Simulation summary

DFT (PBEsol) run on ScTiP in P4/nmm finished: electronic density of states near the Fermi level (within about 0.4 eV) = 0.805 states/eV per atom
r2SCAN meta-GGA run on barium iridium platinum germanide (Ba2IrPtGe) in P4/nmm, no. 129, neutral vacant Pt site (VPt), pure-element reservoirs, 30-atom supercell finished: E_form = 1.26 eV
HSE06 hybrid DFT run on barium lead calcium telluride (BaPb3Ca4Te8) in I4/mmm, no. 139 finished: calculated energy band gap = 1.71 eV
r2SCAN+D3(BJ)-ATM run on strontium vanadium oxide (SrVO3) in P21/m, no. 11, (010) surface, 4.0 Å thin film finished: largest atomic spin magnetic moment = 0.766 μ_B